{"compound": "non-crystalline InGaZnO4", "system": "O atom (bonded to 2 In, 1 Ga and 1 Zn; 3.35 Å from the defect) at an O vacancy (charge 0; the missing O was bonded to 3 In and 1 Ga; nearest metals In at 1.5 Å, In at 2.1 Å, Ga at 2.5 Å, In at 2.8 Å and Ga at 3.5 Å)", "method": "r²SCAN", "remark": "not checked against measurements; a learned potential made the glass; with the core hole its sign may differ", "initial-state O 1s core-level binding energy shift relative to the O average in the defect-free film [eV]": 0.65, "O 1s BE shift (initial state only, same atom, defective minus pristine) [eV]": -0.10}